Calculated properties

compound & space group & functional & result \\
\hline
LiAgBr2 (lithium silver bromide) & Pmn21 & DFT (r2SCAN) & electronic dielectric constant 3.26; frequency of the lowest-lying optic mode at the zone centre 19 cm-1; top of the phonon spectrum at Γ with the LO–TO correction applied 342 cm-1; average frequency of the IR-active modes 77 cm-1 \\
lead tellurite & P21/c & DFT (r2SCAN) & electronic dielectric constant 4.90 \\